1. cubic Cu (space group No. 225), interstitial C paired with Ru substituting for Cu, 108-site supercell, 3.10 Å apart, sharing 3 host neighbours, C beside 6 Cu: PBEsol on rescaled r2SCAN geometries (remark: not checked against measurements; may not be converged with the k-mesh) binding energy (positive for attraction) -0.026 eV